Formula	Symmetry	System	Theory	Remark	Q (V_Ti mechanism, equilibrium, Ti-rich, from the most stable site) [eV]	Equilibrium Ea for Ti-vacancy-assisted diffusion from the ground-state site, Si-rich [eV]
TiSi	Pnma	Os solute, Δμi ≤ 0 and vacancy E_f ≥ 0 as the only bounds on the rich limits, no limits from other compounds	DFT (r2SCAN)	this method missed its lab check	8.23	4.57